Simulation summary

Fe cluster of 4 atoms on β-Si$_3$N$_4$(10$\bar{1}$0) carrying 4.5 NH$_2$/nm² and 4.5 NH/nm², lowest-energy structure found, unreacted with the surface by rev-vdW-DF2 (remark: the same calculation in r2SCAN+rVV10 missed its lab check; may include a change of the surface itself; an atom lies within the surface; rests on an intact structure that is metastable against reacting with the surface) → cluster binding energy per atom vs. separated adatoms on the surface (positive = bound) 1.72 eV, energy cost of splitting off one atom as an isolated adatom 2.73 eV
unmodified NiAl (110) surface, ordered monolayer of the phosphonic acid C12H27O3P (R-PO(OH)2 → RPO3H* + ½ H2, R = dodecyl), coverage 4.33 molecules nm⁻², 1 per surface cell by optB88-vdW on rev-vdW-DF2 geometries (remark: not checked against measurements; noisy by about 0.05 eV) → Φ$_{bare}$ 4.92 eV